* Si dangling bond back-bonded to one Ge, one O and one Si near the interface of HfO₂/SiO₂ on Si₀.₇₅Ge₀.₂₅(001) pseudomorphically strained to Si, 0.6 Å into the Si0.75Ge0.25 from interface 1, the upper (001) face of Si0.75Ge0.25 against SiO2, total charge -1, reaction: Si-H → bare Si + H in a nearby bond: HISS (remark: one path at one site in one model; the bonds that change differ from those named; the same calculation in HSE06 missed its lab check) reverse barrier 0.61 eV
* As3≡Ga• dangling bond near the Al₂O₃/In₀.₅Ga₀.₅As(110) interface, 1.2 Å into the In0.5Ga0.5As from interface 1, the upper (110) face of In0.5Ga0.5As against Al2O3, total charge 0, reaction: Ga-H + H2O → Ga-OH + H2: HISS (remark: one path at one site in one model; the products have a lower arrangement; not checked against measurements) reverse barrier 0.90 eV, reaction energy (final less initial state) -0.01 eV
* 4H-SiC(0001), with one H on each top Si atom, etch step (*C)SiF3 + HF(g) + H2O(g) → *CH + H2O(g) + SiF4(g) (HF breaking the last Si-C back bond, with H2O as the proton's relay; once the site has reacted with 2 HF), 0.98 nm² cell: HSE06-D3(BJ)//r2SCAN+rVV10 (remark: r2SCAN+rVV10 missed its lab check on barriers; a barrierless path may exist; a higher saddle may lie on the way; a lower path may exist; may include the relief of strain in an etched pit; on the hexagonally stacked one of this polytype's two terraces; the saddle covers only a later part of the step; the saddle covers only part of the step) reverse barrier (from the adsorbed products) 4.33 eV
* interfacial O vacancy in the SiO₂/Si(001) model 3, 2.0 Å into the amorphous SiO2 from interface 1, total charge +1, reaction: among the atoms of Si-H-Si, a step that breaks Si-H and forms Si-Si and O-H: HISS (remark: one path at one site in one model; a more direct path may be much lower; the products have a lower arrangement; not checked against measurements) reverse barrier 1.91 eV